Computed values

## Ba6PdAg5 [C2/m], neutral Pd-on-Ag antisite (next to 8 Ba), 36-atom cell
r²SCAN results
mean outward displacement of first-shell atoms from the defect site: -0.087 Å
maximum displacement of a host atom from its unrelaxed position: 0.094 Å

## RuNi4Al5 [C2/m]
HSE12s results
theoretical band gap E_g: 0.0 eV